Computed values

PET-OMat-S (machine-learned potential) gives Ge-site Na (NaGe) (site 1 of 2) in Ge1 Pt2 (No. 157) (sublattice concentration 1/9) a ΔE_sub of 1.72 eV.
DFT (r2SCAN) predicts that Si-site Be (BeSi) (site 1 of 2) in silica (No. 2) (sublattice concentration 1/12) has a ΔE_sub of 6.43 eV.
DFT (r2SCAN) predicts that Sb substituting for As in Ga2AlPAs2 (Cm) (1 in 10) has a ΔE_sub of 0.81 eV.
DFT-LDA predicts that Si substituting for As in La4SnAsS2 (P2/m) (1 in 4) (remark: doubtful: it includes the strain energy of another functional's geometry) has a ΔE_sub of 2.11 eV.